Calculated properties

| formula | case | theory | remark | N 1s XPS binding energy referred to the vacuum level of the surface before adsorption and calibrated to a single measured peak [eV] | N 1s BE shift from the substrate signal [eV] |
|---|---|---|---|---|---|
| β-Si3N4(0001) surface with 6.0 NH2 and 6.0 NH groups per nm² | surface N atom (bonded to 2 Si, and to Al of the adsorbate; 1.5 Å below the adsorbate-free surface's top heavy atom) beside the adsorbed product of the step N-H* + AlMe2Cl → N-AlMeCl* + CH4, coverage 0.67 per nm² | PBEsol ΔSCF on r²SCAN+rVV10 geometries | its lab check passed, but had no case like this; the product may have lower forms | 400.12 | -0.43 |